formula & case & theory & remark & result \\
\hline
amorphous gallium-zinc oxide (2:1 Ga:Zn) & Ga atom (bonded to 4 O; 3.48 Å from the defect) at an O vacancy holding one H (charge +1; as H on metal; the missing O was bonded to 2 Ga and 1 Zn; nearest metals Ga at 1.7 Å, Zn at 3.0 Å, Ga at 3.0 Å, Ga at 3.2 Å and Ga at 3.5 Å) & HSE06 on r2SCAN geometries & such values missed their lab check; a learned potential made the glass; includes a lasting rearrangement of the glass & NQCC C_Q for Ga-71 17.9 MHz \\
amorphous Ga$_2$O$_3$ & Ga atom (bonded to 4 O; 3.56 Å from the defect) at interstitial H (charge +1; as a hydroxyl; nearest metals Ga at 2.3 Å, Ga at 2.4 Å, Ga at 2.7 Å, Ga at 2.7 Å and Ga at 3.0 Å) & HSE06 on r2SCAN geometries & such values missed their lab check; a learned potential made the glass & NQCC C_Q for Ga-71 22.3 MHz \\
amorphous Ga-Zn oxide (Ga:Zn = 5:1) & Ga atom (bonded to 4 O at 1.80 to 1.94 Å), defect-free, quenched sample 7 & LAK on r2SCAN geometries & such values missed their lab check; a learned potential made the glass & NQCC C_Q for Ga-71 24.8 MHz \\
amorphous indium-gallium oxide (1:5 In:Ga) & Ga atom (bonded to 4 O; 3.34 Å from the defect) at an O vacancy (charge +2; the missing O was bonded to 1 In and 2 Ga; nearest metals In at 2.3 Å, Ga at 2.5 Å, Ga at 2.9 Å, Ga at 3.1 Å and Ga at 3.3 Å) & DFT-r2SCAN & such values missed their lab check; a learned potential made the glass; includes a lasting rearrangement of the glass & NQCC C_Q for Ga-71 -15.9 MHz; EFG asymmetry parameter η 0.45 \\